Calculated properties

## beryllium manganese fluoride BeMnF<sub>4</sub> (I4<sub>1</sub>/amd, No. 141)
r2SCAN+U results
highest vibration at Γ, without the longitudinal shift: 846 cm⁻¹

## rubidium orthovanadate (I-43m, No. 217)
r²SCAN results
highest vibration at Γ, without the longitudinal shift: 809 cm⁻¹